Simulation summary

## IrRhGe4 (I41/amd)
PET-MAD-S 1.6 (machine-learned potential) results
V/N: 17.1 Å3/atom

## monoclinic Ba2GeBi2 (C2/m)
PET-OMat-S+D3(BJ) (machine-learned potential) results
arithmetic mean of the Voigt and Reuss shear moduli: 13.37 GPa
polycrystalline Young's modulus (Hill): 35.16 GPa
polycrystalline Poisson's ratio ν (Hill average): 0.315
longitudinal sound velocity vl (polycrystalline): 2.665 km/s
transverse acoustic velocity vT in polycrystalline form: 1.385 km/s
Debye temperature from elastic wave velocities: 139.2 K

## monoclinic In3AlGaP2As3 (Pm)
MACE-MPA-0 (machine-learned potential) results
bulk modulus B0: 61 GPa

## YAg3Pd8Bi4 (I4/mmm)
PET-MAD-S 1.6 (machine-learned potential) results
remark: doubtful: it relaxed to a cell whose proportions differ from the given one's by over 8%
V/N: 19.1 Å3/atom

## monoclinic Fr2AlSb2 (C2/c), Pb(Al), 1 in 6
PBEsol results
remark: doubtful: the average over energy may be far from the value at the Fermi level itself, and can even change the other way
DOS within ~0.4 eV of EF: 0.735 states/eV per atom

## LiCeCu2P2, (11-20) film, about 8 Å thick, with Y for the outermost Ce
PBEsol results
work function Φ: 3.63 eV

## triclinic Li2Cd2In2Te5Se (P1)
r²SCAN results
transverse acoustic velocity vT in polycrystalline form: 1.603 km/s
Debye temperature from elastic wave velocities: 167.0 K

## MgSi2O5 (Cmcm)
r²SCAN results
directionally averaged hole effective mass (harmonic mean): 2.815 m_e

## tetragonal CdHg2Te3(100) surface (I-4m2), 6.9 Å film
HISS results
ionization potential: 5.65 eV

## orthorhombic BiCoO3(100) surface (Pnma), 10.9 Å film
v2-sregTM results
ionization potential: 5.06 eV

## tetragonal Ta4Co5(100) surface (I4/mmm), 12.0 Å film
HSE06 results
DOS within ~0.2 eV of EF: 0.489 states/eV per atom

## trigonal TiMoCN (P-3m1), Va(Ti)^{0} (next to 6 C), 32-atom cell, from the pure elements
PBEsol results
ΔEf: 5.19 eV

## Ti5Si3 (P63/mcm)
optPBE-vdW results
DOS within ~0.4 eV of EF: 0.728 states/eV per atom

## tetragonal scheelite BiVO4(101) surface, 4.7 Å film
LDA results
ionization potential: 6.89 eV

## hexagonal IrAl3 (P6_3/mmc), Ga(Al) (11-fold site), 4.17% Ga
r²SCAN results
lattice parameter along the a axis: 4.270 Å
unit-cell parameter c: 7.752 Å
average nearest-neighbor distance at the 11-coordinate dopant site: 2.759 Å
change in average atomic volume: 0.083 %

## rhombohedral RuTlF6 (R-3), Co(Ru), 1 in 4
MS0 results
total spin moment ms of the cell: 11 μB
maximum local spin moment: 2.147 μB

## tetragonal CaCuSn(100) surface (P4/nmm), 11.1 Å film
PET-OMat-S (machine-learned potential) results
E_surf: 0.75 J/m²

## trigonal SrInP (P3m1), Zn(In), 1 in 9
r²SCAN results
lattice parameter along the a axis: 4.181 Å
unit-cell parameter c: 5.540 Å
average nearest-neighbor distance at the 3-coordinate dopant site: 2.515 Å
change in average atomic volume: -2.552 %

## monoclinic Pb4Sn4S4Te3Se (Cm)
HSE06 results
remark: doubtful: the cells may differ in a second way, such as a distortion that only some of them made, so their differences needn't come from the stated change
calculated band-gap energy: 0.71 eV

## orthorhombic Ca2MgSe3(100) surface (Immm), 6.1 Å film
HSE06 results
E_surf: 0.91 J/m²

## ScIn2AlN4 (P3m1)
revPBE0 results
calculated largest gap near EF: 2.711 eV
calculated gap between the highest occupied and lowest unoccupied levels: 2.711 eV

## rhombohedral Ba2LaIrO6 (R-3)
optB88-vdW results
DOS within ~0.4 eV of EF: 0.428 states/eV per atom
spin polarization near the Fermi level: -38.50 %
maximum local spin moment: 1.044 μB

## orthorhombic BaAu (Pnma)
HSE06 results
DOS within ~0.2 eV of EF: 0.541 states/eV per atom

## monoclinic Cu2Ni2Zn4SiGe (P2/m)
r²SCAN results
heat of formation: -0.16 eV atom⁻¹